Simulation summary

## cobalt distannide(100) surface (space group #140), 6.3 Å slab
DFT (LDA) results
work function Φ: 4.37 eV

## Mg-Pt-Ag compound MgPt<sub>5</sub>Ag<sub>2</sub> (space group #139), (100) facet, 9.8 Å slab
vdW-DF3-opt1 results
work function Φ: 5.19 eV